Simulation summary

crystal; functional; remark; energy of mixing from Cr and Fe in the Im-3m structure [meV/atom]
B2 FeCr; DFT-PBE; doubtful; 184.6